Formula; Symmetry; System; Functional; Remark; Result
Zr4ZnIn; C2/m; (100) surface, 14.6-Å-thick slab; DFT-PBEsol; -; work function φ 3.6 eV
ScMoCr4; F-43m; -; SevenNet-l3i5 (machine-learned potential); -; formation energy per atom 0.0 eV/atom
calcium metaplumbate (CaPbO3); Pnma; (100) surface, 5.9-Å-thick slab; r2SCAN+rVV10; -; calculated bandgap 1.4 eV
Cu4ZnHgGe2Se6Te2; Amm2; -; PET-OMat-S (machine-learned potential); -; "speed of sound (shear waves, polycrystal) 1.884 km s⁻¹; elastic-constant Debye temperature TD 216.0 K"
Sc2GaSn3; I41/amd; -; DFT-r2SCAN; -; V/N 22 Å³/atom
Hf6GaBi2; P-62m; (10-10) surface, 6.6-Å-thick slab; DFT (LDA); -; work function φ 4.1 eV
Ta8Nb2C5; P-1; Mn substituting for Ta (site 1 of 4), 1 in 16; DFT-HSE06; -; "density of states within about 0.4 eV of the Fermi energy 0.225 states/eV per atom; spin polarization near the Fermi level 16.14 %; net spin magnetisation per cell 3.31 Bohr magnetons; maximum local spin moment 3.726 Bohr magnetons"
Ni2CuAl4; C2/m; -; DFT-HSE06; -; density of states within about 0.4 eV of the Fermi energy 0.232 states/eV per atom
La2Rh4ZnGe3; P-4m2; neutral missing lanthanum atom (VLa), 30-atom supercell; DFT-r2SCAN; -; density of states within about 0.4 eV of the Fermi energy 0.530 states/eV per atom
TiAl2Cu2; R-3m; -; DFT-PBEsol; doubtful: the cell and its end members may not have kept one structure; excess enthalpy over a mechanical mixture of I4/m TiCu4 and I4/m TiAl4 -25.07 meV/atom
MnIrCoAl; F-43m; -; DFT-r2SCAN; -; "density of states within about 0.2 eV of the Fermi energy 0.486 states/eV per atom; Fermi-surface average of vF 2.111 10⁵ m/s; spin polarization near the Fermi level 50.57 %; G_Hill 110.7 GPa; VRH-averaged elastic modulus E 281.2 GPa; C11 297.1 GPa"
SrMgHfPt2; I-4m2; (100) surface, 4.3-Å-thick slab; DFT-r2SCAN; doubtful; density of states within about 0.2 eV of the Fermi energy 0.890 states/eV per atom
CuAlGe; F-43m; neutral copper on the aluminum site (CuAl), 24-atom supercell; optB86b-vdW; -; density of states within about 0.4 eV of the Fermi energy 0.289 states/eV per atom
ZrRhAs; F-43m; -; WC; -; electron band mass 0.31 mₑ
BaTiBi3; P63/mmc; rubidium incorporated on the barium sublattice (RbBa), site fraction 1/6; DFT-r2SCAN; -; density of states within about 0.4 eV of the Fermi energy 0.595 states/eV per atom
RhCo4; I4/mmm; (001) surface, 8.7 Å film; BEEF-vdW; -; net magnetization 1.5 Bohr magnetons per atom
Sc3Si2; P4/mbm; nickel incorporated on the silicon sublattice (NiSi), site fraction 1/12; DFT-r2SCAN; -; "unit-cell edge length a 7.008 Å; c 3.920 Å; mean separation between the doped site and its nearest neighbour (NN) 2.347 Å; ΔV_atom/V_atom -0.696 %"
K2Ni4Te3Se; Amm2; -; SevenNet-0 (machine-learned potential); -; incompressibility 25 GPa
Co3AgCu2; Pm; -; DFT-PBEsol; -; "vL (polycrystal) 5.323 km s⁻¹; speed of sound (shear waves, polycrystal) 2.725 km s⁻¹; elastic-constant Debye temperature TD 398.6 K"
HfNiP; Pnma; (010) surface, 7.3-Å-thick slab; rev-vdW-DF2; doubtful: it includes the strain energy of another functional's geometry; surface energy 2.3 J m⁻²
Rb2NaRhF6; Fm-3m; (110) surface, 12.0-Å-thick slab; r2SCAN+D3(BJ); -; conduction band minimum below the vacuum level 3.4 eV
Ca3Mg4; I4/mmm; -; vdW-DF-cx; doubtful: it includes the strain energy of another functional's geometry; formation energy per atom -0.1 eV/atom
Rb2NbCl6; Fm-3m; sulfur incorporated on the chlorine sublattice (SCl), site fraction 1/24; SevenNet-l3i5 (machine-learned potential); -; substitution energy 0.6 eV
Cd3Hg3S5Te; P3m1; -; DFT-r2SCAN; -; "unit-cell edge length a 4.249 Å; c 20.87 Å"